Crystal & Symmetry & Case & Theory & Remark & γ_surf [J m⁻²] \\
\hline
tetragonal FeNiSi2Zr & I-4m2, #119 & (100) face, film thickness 3.7 Å & MACE-MPA-0 (machine-learned potential) & - & 2.15 \\
chalcopyrite AlAs2Ga & - & (110) face, film thickness 10.0 Å & HISS+SOC & doubtful: it includes the strain energy of another functional's geometry & 0.84 \\
cubic AlFeMnW & F-43m, #216 & (110) face, film thickness 6.2 Å & MACE-MPA-0 (machine-learned potential) & - & 2.28 \\
hexagonal AlC2SiTi4 & P-6m2, #187 & (11-20) face, film thickness 6.1 Å & PET-OMat-S (machine-learned potential) & - & 2.22 \\
scheelite GeO4Zr & - & (101) face, film thickness 13.3 Å & LAK & doubtful: it includes the strain energy of another functional's geometry & 1.71 \\
cubic Cl2KRb & Fm-3m, #225 & (110) face, film thickness 10.8 Å & PET-OMAD-S+D3(BJ) (machine-learned potential) & - & 0.38 \\
inverse Heusler CoGeMn2 & F-43m, #216 & (110) face, film thickness 8.0 Å & DFT-LDA & doubtful: it includes the strain energy of another functional's geometry & 2.70 \\
Ta2Co2AlSb & I-42d & (110) surface, 8.2 Å film & optPBE-vdW & doubtful: it includes the strain energy of another functional's geometry & 2.33 \\